Computed values

Q: What does PBE+D3(BJ) give for a freestanding sheet of 2H-niobium disulfide (N = 2 layers)?
A: The work function is 6.08 eV.

Task: estimate the GGA-PBEsol result for the (010) BaGa2As2 surface in P21/c (14.8 Å slab).
Answer: electron affinity (EA) 2.69 eV